Simulation summary

r²SCAN run on amorphous InGaZnO4, O atom (bonded to 1 In, 1 Ga and 2 Zn; 3.29 Å from the defect) at an O vacancy holding two H (charge +2; as one H on metal and a hydroxyl; the missing O was bonded to 2 Ga and 1 Zn; nearest metals Ga at 1.8 Å, Ga at 1.9 Å, Zn at 2.5 Å, Zn at 3.9 Å and Ga at 3.9 Å) (remark: such values missed their lab check; a learned potential made the glass) finished: ¹⁷O quadrupole coupling constant (C_Q) = 3.76 MHz, asymmetry parameter η of the electric field gradient tensor = 0.46